Computed values

formula	space group	method	E_form [eV atom⁻¹]	measured
Y4Fe2InGe4 (yttrium iron indium germanide)	C2/m	r2SCAN	-0.72	-
Sn3GeO8	Immm	r2SCAN	-1.82	-
GeSb2S4	R3m	r2SCAN+rVV10	-0.21	-
Mg30ZnSnO32 (magnesium zinc tin oxide)	P4/mmm	r2SCAN+U	-2.89	-
CsCl-type CoSc	-	r2SCAN	-0.29	-
rock-salt ThC	Fm-3m	r2SCAN	-0.41	formation enthalpy -123.8 kJ/mol (face-centred cubic, 298 K)
Ba-Ga-Sn compound Ba4GaSn3	Pmm2	r2SCAN	-0.75	-
CaNi(CO3)2	R-3	r2SCAN+U	-2.01	-
YRhGe2 (yttrium rhodium germanide)	Immm	r2SCAN	-0.90	-
BaPdS2 (barium palladium sulfide)	Cmcm	r2SCAN+rVV10	-1.44	-
Au-Cd-Al compound Au6Cd8Al	R-3	r2SCAN	-0.24	-
stannite ZnCu2SiS4	I-42m	HSE06	-0.70	-
C14 Cr2Ti	P6_3/mmc	r2SCAN	0.10	-
KCuTe (potassium copper telluride)	P6_3/mmc	r2SCAN+rVV10	-0.69	-
Li4ZnAs2O8	P2_1/c	r2SCAN+U	-2.01	-
rock-salt BaO	-	r2SCAN+rVV10	-2.83	formation enthalpy -548.1 kJ/mol, or -2.84 eV/atom (cubic, 298 K)
Al6WO12 (aluminum tungsten oxide)	R-3	r2SCAN	-2.96	-
MgIn2GeN4	Pmn21	r2SCAN+rVV10	-0.46	-
Bi6FeNb3O18 (bismuth iron niobium oxide)	P1	r2SCAN	-1.98	-
Cd2GeTe4	I-4	r2SCAN+rVV10	-0.31	-
Mn3FeSi4	R3	r2SCAN	-0.32	-
InSbTe3	R3m	rev-vdW-DF2	-0.15	-
SrBiSb	P21/m	r2SCAN+rVV10	-0.78	-
SnV4O12 (tin vanadium oxide)	C2	r2SCAN	-2.33	-